DFT results

Ba2Ge in Pnma, Sr on Ba's site, site 4c at 0.15 0.25 0.58, in the growth that favours it most by r²SCAN with HSE06 band edges -> energy of defect formation with the Fermi level at the gap centre -0.04 eV
GaTeCl in Pnnm, Si on Ga's site, in the growth that favours it most by r²SCAN+rVV10 with HSE06 band edges -> energy of defect formation with the Fermi level at the gap centre 1.19 eV
Cd4SeS3 in Pmn21, N on S's site, site 2a at 0 0.83 0.11 by r²SCAN+rVV10 with HSE06 band edges -> acceptor ionization energy (0/-1) 0.61 eV, (0/-1) CTL below the CBM 1.43 eV
juangodoyite Na2Cu(CO3)2(100), top layer NaO, then O, from the bulk band edges by HSE06 hybrid DFT -> ionization potential 7.06 eV
La2MgVO6(11-20) in R-3, top layer O, then O and O, from the bulk band edges by r²SCAN+U -> electron affinity (EA) 3.81 eV
CuMg2AlSe4 in I-42m, silicon-for-aluminum substitution by r²SCAN with HSE06 band edges (remark: further charges may be stable) -> (+1/-1) CTL above the VBM 2.20 eV, (+1/-1) CTL below the CBM 0.52 eV
B2 ZrPt(110), top layer ZrPt, then ZrPt by r2SCAN meta-GGA -> γ_surf 1.31 J/m²
VTiO3 in C2/c, random alloy by r²SCAN+U -> formation energy per atom -2.85 eV per atom
Na2SO4-V(001), top layer 2 O, then Na2S, from the bulk band edges by r2SCAN meta-GGA -> ionization potential 7.40 eV
Na2S2O7(001) in P-1, top layer O, then 2 O by r2SCAN meta-GGA -> outward displacement of the outermost O atoms relative to the slab centre -0.09 angstrom
ordered TiSe0.5S1.5 in Pm by r²SCAN+rVV10 -> E_exf per unit area 21.0 meV/Å^2, E_exfol/atom 72 meV/atom, vacuum level shift ΔE_vac across the layer 0.02 eV, layer thickness z_max − z_min from atomic coordinates 2.97 angstrom, relaxation strain of the exfoliated layer 0.0 %
Cu3PS4 in Pmn21, Cu vacancy, site 2a at 0 0.15 0, in the growth that favours it most by r²SCAN with HSE06 band edges -> energy of defect formation with the Fermi level at the gap centre -0.66 eV
BaSrNi3 in P3m1 by r²SCAN+rVV10 -> calculated band gap energy Eg of the free-standing monolayer 0.00 eV
2H-MoS2 in P63/mmc, Cl on S's site next to N on S's site by r2SCAN meta-GGA -> binding energy ((Cl_{S}–N_{S})^{×} from Cl_{S}^{•} + N_{S}′, > 0 is attractive) 0.70 eV, binding energy ((Cl_{S}–N_{S})′ from Cl_{S}^{×} + N_{S}′, > 0 is attractive) 0.32 eV
BaSiN2 in Cmce, interstitial nitrogen by r²SCAN with HSE06 band edges -> emission FWHM at 300 K for electron capture in charge state 0 0.58 eV
Rb2PtC2(11-20) in P-3m1, top layer Rb2PtC2, then Rb2PtC2, from the bulk band edges by r2SCAN meta-GGA -> electron affinity (EA) 1.32 eV
TlLaGeSe4 in Pbca, lead-for-thallium substitution, at the chemical potential limit most favorable to the defect by r²SCAN+rVV10 with HSE06 band edges (remark: further charges may be stable) -> energy of defect formation with the Fermi level at the gap centre 0.55 eV
Be2SnGeP4 in I-4, beryllium monovacancy, Wyckoff 2c, x = 0, y = 0.5, z = 0.25, in the chemical potential limit that most favors the defect by r²SCAN with HSE06 band edges (remark: further charges may be stable) -> energy of formation for net charge +2 with the electron chemical potential at the VBM 1.40 eV, energy of formation for net charge +1 with the electron chemical potential at the VBM 1.74 eV, energy of formation for net charge 0 with the electron chemical potential at the VBM 2.47 eV, energy of formation for net charge -1 with the electron chemical potential at the VBM 3.16 eV, energy of formation for net charge -2 with the electron chemical potential at the VBM 3.93 eV
Ru2Ge3 in P-4c2, (001) surface, ending in Ru over 2 Ge, from the bulk band edges by HSE06 hybrid DFT -> ionization potential 3.79 eV
ZnO, pair made of a fluorine-for-oxygen substitution and an oxygen monovacancy by PBE0 -> (+3/+1) CTL above the VBM 1.56 eV
Ca2ZnN2 in I4/mmm, electron trapped by its own lattice distortion by r2SCAN meta-GGA (remark: no self-trapped carrier was found) -> EST 0.00 eV
C10H18N2O7(010) in Pc, top layer half a layer of H, then HO (out of CHO), H (out of CH), CH, CH (out of CH2), C (out of CH3), H, O, C (out of CON), ON (out of CON), 3 H (out of CH3), H (out of CH2), C (out of CH), C (out of CHO), H, half a layer of H and H by r²SCAN+rVV10 -> γ_surf 0.34 J/m²
Bi6HfO8(PO4)2 in C2, nitrogen-for-oxygen substitution, at (0, 0.76, 0.5) on the 2b Wyckoff position by r²SCAN with HSE06 band edges (remark: further charges may be stable) -> no. of unpaired e⁻ (charge +3) 2, no. of unpaired e⁻ (charge -1) 0.00
Y2O2Te in I4/mmm, oxygen monovacancy by r²SCAN with HSE06 band edges (remark: further charges may be stable) -> (+2/+1) CTL above the VBM 0.52 eV, (+2/+1) CTL below the CBM 1.13 eV, (+1/0) CTL above the VBM 1.40 eV, donor ionization energy (+1/0) 0.26 eV
RbTi2Br9 in P2/c, interstitial bromine by HSE06 hybrid DFT -> (+1/0) CTL above the VBM 1.86 eV, donor ionization energy (+1/0) 0.83 eV, acceptor ionization energy (0/-1) 2.08 eV, (0/-1) CTL below the CBM 0.62 eV
LiSr3IrO6 in C2/c, (001) surface, ending in Sr over O by r2SCAN meta-GGA -> work function Φ 2.37 eV
monoclinic ZrO2 in P2_1/c, pair made of a carbon-for-oxygen substitution and a nitrogen-for-oxygen substitution by r2SCAN meta-GGA (remark: a level of C_O–N_O may be missing) -> binding energy ((C_{O}–N_{O})^{••} from C_{O}^{•••} + N_{O}′, > 0 is attractive) 2.69 eV, binding energy ((C_{O}–N_{O})^{•} from C_{O}^{••} + N_{O}′, > 0 is attractive) 2.48 eV, binding energy ((C_{O}–N_{O})′′′ from C_{O}′′ + N_{O}′, > 0 is attractive) -0.40 eV
P2N6H10S in P2_1/c, sulfur-on-nitrogen antisite, atomic position 4e: 0.17, 0.62, 0.68 by r²SCAN+rVV10 with HSE06 band edges -> acceptor ionization energy (0/-1) 3.01 eV, (0/-1) CTL below the CBM 2.64 eV
cubic diamond (C), oxygen–vacancy pair by r2SCAN meta-GGA -> binding energy ((O_{C}–V_{C})^{••} from O_{C}^{•} + V_{C}^{•}, > 0 is attractive) 4.25 eV, binding energy ((O_{C}–V_{C})^{•} from O_{C}^{•} + V_{C}^{×}, > 0 is attractive) 4.68 eV, binding energy ((O_{C}–V_{C})^{×} from O_{C}^{×} + V_{C}^{×}, > 0 is attractive) 4.92 eV, binding energy ((O_{C}–V_{C})′ from O_{C}^{×} + V_{C}′, > 0 is attractive) 4.37 eV, binding energy ((O_{C}–V_{C})′′ from O_{C}′ + V_{C}′, > 0 is attractive) 3.58 eV
Lu3AlO6 in Cmc2_1, zirconium-for-lutetium substitution, site 4a: 0 0.1 0 by DD-RSH-CAM (remark: further charges may be stable) -> (+1/0) CTL above the VBM 6.39 eV, donor ionization energy (+1/0) 0.85 eV, acceptor ionization energy (0/-1) 7.05 eV, (0/-1) CTL below the CBM 0.20 eV, (-1/-2) CTL above the VBM 7.12 eV, (-1/-2) CTL below the CBM 0.12 eV
Sc6Al2O(111) in Fm-3m, top layer half a layer of O, then Sc3Al by r2SCAN meta-GGA -> outward displacement of the outermost O atoms relative to the slab centre -0.37 angstrom
Y3AgAu2In3 in P-62m, (10-10) surface, ending in half a plane of YAgIn over In by r2SCAN meta-GGA -> mean in-plane tensile surface stress 1.2 N/m